DFT results

formula & space group & functional & mean net atomic charge of Hf from Bader analysis [e] & mean net atomic charge of Ti from Bader analysis [e] & mean net atomic charge of Ni from Bader analysis [e] & mean net atomic charge of Pd from Bader analysis [e] & mean net atomic charge of As from Bader analysis [e] \\
\hline
HfTi2Ni2Pd2As4 & Pm & r²SCAN & 1.77 & 1.45 & -0.19 & -0.49 & -0.83 \\